Simulation summary

* monoclinic SnGe4STe4 (Cm), neutral tin on the germanium site (Sn_Ge) (site 4 of 4), simulation box of 30 atoms: rVV10 mean outward shift of the defect site's first shell of neighbours 0.108 Å, largest shift of a host atom 0.113 Å